Computed values

fragmentation of surface-bound Co(CH2CHCH2)(CO)3 into Co(CO)3 and CH2CHCH2 adsorbates on Si-terminated CoSi2(111) after preadsorption of 6.1 × 10¹⁴ I atoms/cm², surface cell area 1.49 nm² by rev-vdW-DF2 (remark: the barrier may be far too high, as the path may not begin at the reactant's lowest pose; the layer rearranges into a higher form than its reference, and a lower one may exist; the search may have missed a lower arrangement of the layer; a lower path may have been missed) => stretched Co-C bond length in the TS geometry (bond breaking) 2.58 angstrom, imaginary frequency of the transition state (magnitude, rigid slab) 48 1/cm, net Bader charge of the adsorbate at the transition state -1.30 e, zero-point energy contribution to the forward activation barrier -0.10 eV